B1WC predicts that CdHfO3 in R-3, #148 has a calculated VBM–CBM gap of 4.37 eV. N12 gives MgCdZn2O4 in Cmmm, #65 (+2.25% shear strain between [010] and [001]) a calculated VBM–CBM gap of 1.30 eV. r2SCAN meta-GGA predicts that RbTcF6 in Fm-3m (+3% biaxial strain in the (110) plane) has a calculated VBM–CBM gap of 0.00 eV. DFT-LDA gives RbSnInBr4Cl2 in C2 (-2.4% biaxial strain in the (001) plane, other dimensions held) a calculated lowest direct bandgap of 2.228 eV. r2SCAN+D3(BJ) predicts that CsRbAlInO4 in P2/m, #10 has a lowest q = 0 optical phonon frequency ν_opt (minus sign if imaginary) of -63.97 cm⁻¹, an average high-frequency dielectric constant of 3.786 and a directionally averaged long-wavelength refractive index of 1.946. HSE06 hybrid DFT predicts that Mg3MoP4 in Pmn21, #31 (-0.5% uniaxial strain along [100]) has a cell volume per atom of 23.6 Å3/atom. DFT (PBEsol) predicts that In4NAs2Sb in P3m1 has a cell volume per atom of 26.2 Å3/atom. r2SCAN meta-GGA gives NbSi2 in Cmcm (-1.2% biaxial strain in the (001) plane) (remark: without LO-TO splitting) a highest Γ-point phonon frequency of 457 cm⁻¹. PET-MAD-S 1.6 (machine-learned potential) predicts that In5GaAs2Sb4 in Cm has a modulus of rigidity (Hill average) of 22.99 GPa, an aggregate Young's modulus Y (VRH) of 59.37 GPa, a Poisson's ratio from the Hill-averaged bulk and shear moduli of 0.291, an empirically estimated Vickers hardness of 3.471 GPa, a polycrystalline longitudinal elastic wave velocity vl of 3.731 km/s and a transverse acoustic velocity vT in polycrystalline form of 2.024 km/s. r2SCAN+D3(BJ) predicts that HfSnS3Se in Pm (on the lattice of TiSnS3Se) has an avg. NN distance rNN of 2.542 Å and an average nearest-neighbor distance at the 6-coordinate Hf site of 2.555 Å. HSE06 hybrid DFT gives TaCu2Al in P4/mmm, #123 (on the lattice of TaRh2Al) a lowest q = 0 optical phonon frequency ν_opt (minus sign if imaginary) of 130.6 cm⁻¹. r2SCAN+D3(BJ) predicts that BaSeSO6 in R3, #146 (+1.6% biaxial strain in the (0001) plane) has a strain energy of 1.759 meV/atom and a ⟨σ∥⟩ (tension positive) of 0.844 GPa. DFT (PBEsol) gives CdMg4SSe4 in I-4m2, #119 a calculated VBM–CBM gap of 1.96 eV. HSE06+D3(BJ) gives PbCl4 in C2/c, #15 (at 4.5 GPa) a calculated VBM–CBM gap of 2.72 eV. BEEF-vdW gives ZnAl2SnN4 in I-42m, #121 (remark: without LO-TO splitting) a highest Γ-point phonon frequency of 648 cm⁻¹. HISS predicts that ScGeS in P4/nmm has a cell volume per atom of 18.0 Å3/atom.